| Crystal | Space group | System | measured | Theory | Remark | Result |
|---|---|---|---|---|---|---|
| cobalt-doped penta-PdSe2 monolayer, cobalt on the palladium site, free-standing | - | - | - | r²SCAN+rVV10 with spin–orbit coupling | such values missed their lab check | acceptor level (0/−) above E_v 1.89 eV; acceptor level (0/−) below E_c -0.29 eV; defect level ε(0/-1) with respect to the vacuum level -3.72 eV |
| low quartz (SiO2) | - | interstitial platinum | - | r²SCAN with HSE06 band edges | a lower state may be missing; spin-orbit coupling matters here, and is left out; less sure for a partly filled d or f shell; an unsure finite-size correction; the host's gap may be too narrow | double donor level (2+/+) above E_v 1.59 eV; double donor level (2+/+) below E_c 6.20 eV |
| diamond cubic Si | Fd-3m | interstitial C, in its lowest form at each charge | Si (Fd-3m): defect level above the valence band = 1 eV (for C, acceptor (0/-), interstitial) | HSE06 | - | acceptor level (0/−) above E_v 1.00 eV; d(E_T − E_V)/dp, 0/-1 level -11 meV/GPa; pressure coefficient of the energy separation from the (0/-1) level up to the CBM -6 meV/GPa |
| β-Si3N4 | - | interstitial hydrogen paired with a carbon-on-nitrogen substitution, lowest-energy structure taken separately for each charge | - | DD-r²SCAN | the pair may not be bound; not checked against measurements | transition level (0/2−) above E_v 5.23 eV; d(E_T − E_V)/dp, 0/-2 level 11 meV/GPa; pressure coefficient of the energy separation from the (0/-2) level up to the CBM 3 meV/GPa |
| B4C | Cm | interstitial As | - | G₀W₀@r²SCAN + r²SCAN relaxation energies | a lower state may be missing; a charge may not be stable; the host's gap may be too narrow; the guest may have taken a host atom's site; not converged with the cell's size; not checked against measurements | double donor level (2+/+) above E_v 0.26 eV |
| bixbyite Dy2O3 | - | carbon-on-oxygen substitution | - | DD-RSH-CAM | a charge may not be stable; the host's gap may be too wide; 4f levels left out | transition level (4+/3+) above E_v 3.55 eV; transition level (4+/3+) below E_c 3.19 eV; triple donor level (3+/2+) above E_v 3.60 eV; triple donor level (3+/2+) below E_c 3.14 eV |
| free-standing 2H-MoTe2 monolayer with Au at the Mo site | - | - | - | dielectric-dependent range-separated hybrid r²SCAN | such values missed their lab check | acceptor level (0/−) above E_v 1.24 eV; acceptor level (0/−) below E_c 0.66 eV; defect level ε(0/-1) with respect to the vacuum level -4.15 eV |
| V_W–V_Se divacancy in free-standing monolayer 2H-WSe2 | - | - | - | dielectric-dependent range-separated hybrid r²SCAN | such values missed their lab check | donor level (+/0) above E_v 0.30 eV; donor level (+/0) below E_c 2.28 eV; defect level ε(+1/0) with respect to the vacuum level -5.47 eV; acceptor level (0/−) above E_v 1.33 eV; acceptor level (0/−) below E_c 1.25 eV; defect level ε(0/-1) with respect to the vacuum level -4.44 eV |